Computed values

When an O atom (of a hydroxyl; neighbours In at 2.06 Å (which has 6 O), In at 2.17 Å (6 O); H at 0.985 Å; 0.98 Å from the defect) at interstitial H (charge -1; as a hydroxyl; nearest metals In at 2.5 Å, In at 2.6 Å, In at 2.6 Å, Ga at 2.9 Å and In at 3.0 Å) in non-crystalline In–Ga–Zn oxide with [In]:[Ga]:[Zn] = 1:2:1 is calculated with HSE06 ΔSCF on r2SCAN geometries (remark: a learned potential made the glass; it may ionize in a larger cell; metals trap two of the electrons, and in HSE06 such forms are almost never as stable as charge +1; includes a lasting rearrangement of the glass; without the cell's charged background, about 0.2 eV higher per unit of positive charge), the O 1s core-level shift (CLS) from the mean O binding energy in the pristine film is 0.56 eV.
When the gas-phase dissociative ionization e⁻ + RhCp(CO)(py) → Rh(CO)(py)⁺ + Cp + 2 e⁻ (py: pyridine) is calculated with ωB97M-V//ωB97X-D3(BJ) (remark: not checked against measurements; a ground state's spin is unsure), the thermodynamic threshold energy at 0 K is 9.38 eV.